| compound | space group | case | method | remark | ionization potential (IP) [eV] | measured |
|---|---|---|---|---|---|---|
| NaCl-type AgCl(001) slab | - | thickness t = 10.9 Å | HSE06@PBE | - | 6.55 | AgCl (Fm-3m): ionisation energy 7.55 eV (UPS) |
| potassium gallium fluoride (KGaF4) | I-4m2 | (100) surface, thickness t = 7.4 Å | LAK | - | 9.12 | - |
| indium gallium aluminum arsenide (InGaAl3As5) | R3m | (11-20) surface, thickness t = 6.2 Å | LDA | - | 5.42 | - |
| BiSbSTe2 | R3m | 2D form, 1 monolayer | PBE+D3 | doubtful | 4.94 | - |